Computed values

Formula	Space group	Case	Functional	Remark	Result
Pd3AgCu2	No. 123	neutral H_i defect, relative to the pure elements, supercell of 24 atoms	HSE06	doubtful: it includes the strain energy of another functional's geometry	defect formation enthalpy ΔH_f -0.24 eV
La2FeAlO6	No. 87	Cd_Fe defect, 1 of 4 replaced	r²SCAN+rVV10	not the ground state	calculated largest energy gap near the Fermi level 0.582 eV; calculated gap between the highest occupied and lowest unoccupied levels 0.316 eV
ScSeS(100) slab	No. 4	thickness t = 7.4 Å	r2SCAN	doubtful: differences from other cells or methods may come from unequal k-meshes, smearings or other settings	E_surf 0.54 J/m2
Y2Sc3InN6	No. 10	-	HISS	-	calculated largest energy gap near the Fermi level 2.167 eV; calculated gap between the highest occupied and lowest unoccupied levels 2.167 eV
YZr2Pt9	P4/mmm	-	r²SCAN+SOC	-	electronic DOS in a window of about ±0.4 eV centered on the Fermi energy 0.362 states/eV per atom
Pu2Pt2In	P4/mbm	-	MS-PBEl	not the ground state	electronic DOS in a window of about ±0.4 eV centered on the Fermi energy 2.628 states/eV per atom; electron spin polarization in an energy window around E_F 78.97 %; largest local spin magnetic moment μ_spin 5.054 μ_B
MgPt2Si2(010) slab	No. 12	thickness t = 10.3 Å	WC	-	workfunction 4.48 eV
Mg3V2O8	Cmce	Ga substituting for Mg (site 2 of 2), 1 in 6	PBEsol	-	ΔE_sub 3.21 eV
CrIr2Rh(100) slab	No. 139	thickness t = 7.5 Å	PBEsol	-	E_surf 3.26 J/m2
Ir4Ni5(110) slab	No. 139	thickness t = 16.5 Å	r2SCAN	-	workfunction 5.22 eV
Au4In3Sb3	P3m1	-	r2SCAN	-	electronic DOS in a window of about ±0.4 eV centered on the Fermi energy 0.376 states/eV per atom
BaPtZn	No. 194	Al_Zn defect, 1 of 12 replaced	r²SCAN+SOC	doubtful: it includes the strain energy of another functional's geometry	ΔE_sub -0.23 eV
Hf2TaS3Se3	R3	sheet, 2 layers	rVV10	-	cleavage energy 0.44 J/m2
Ag4Al5(001) slab	No. 2	thickness t = 13.5 Å	HSE06	-	workfunction 4.38 eV
In7AlAs8	No. 119	Zn_In defect (site 2 of 2), 1 of 14 replaced	PBEsol	doubtful	ΔE_sub 0.47 eV
TiRhSi	No. 62	-	HSE06	-	calculated E_g 0.00 eV
Cd5ZnS6	No. 146	-	optB86b-vdW	-	calculated largest energy gap near the Fermi level 1.163 eV; calculated gap between the highest occupied and lowest unoccupied levels 1.163 eV
Ba4BiP	P4/mmm	neutral Bi vacancy, 24-atom cell	r2SCAN	-	electronic DOS in a window of about ±0.4 eV centered on the Fermi energy 0.749 states/eV per atom
PdNi	-	(11-20)-cut slab, thickness ≈ 8 Å	HSE03	-	electronic DOS in a window of about ±0.2 eV centered on the Fermi energy 0.372 states/eV per atom; electron spin polarization in an energy window around E_F -9.47 %; largest local spin magnetic moment μ_spin 1.267 μ_B
InGa2AlO6	R-3	neutral O interstitial, 40-atom cell	DD-r²SCANH	doubtful: the cells may differ in a second way, such as a distortion that only some of them made, so their differences needn't come from the stated change	calculated largest energy gap near the Fermi level 5.458 eV; calculated gap between the highest occupied and lowest unoccupied levels 5.458 eV
LaTi2FeO6	No. 146	-	BEEF-vdW	-	electronic DOS in a window of about ±0.4 eV centered on the Fermi energy 0.496 states/eV per atom; electron spin polarization in an energy window around E_F -76.39 %; largest local spin magnetic moment μ_spin 3.409 μ_B
TaV2Si6	No. 21	-	PET-OMAD-S (machine-learned potential)	-	ΔE_f -0.57 eV per atom
WPt2	Cmcm	-	HSE06	-	calculated E_g 0.00 eV
BaPt3	R-3m	(10-10) surface, 7.9 Å film	PBEsol	-	E_surf 1.60 J/m2